DFT results

1. shorted FeCAP made of (001)-oriented Pca21 HfO2 and (111)-oriented, titanium-terminated TiN electrodes, 8 cation planes thick, rock-salt TiN strained to fit the film, abrupt single-domain model, polarization counted from cubic fluorite, with 1/2 F added for each outermost cation at its top interface, polarized away from the top interface: RPBE on r2SCAN+rVV10 geometries (remark: not checked against measurements; includes any change in the interface's reconstruction) energy change from the stoichiometric interface (relative to F2 at 0 K, uncorrected) -3.92 eV per F added